{"compound": "HfZrSi₂O₈", "space_group": "C222, #21", "method": "r2SCAN", "atomic volume [Å3/atom]": 11.3}
{"compound": "NbGe₂Sb", "space_group": "R3m, #160", "method": "PBEsol", "atomic volume [Å3/atom]": 20.1}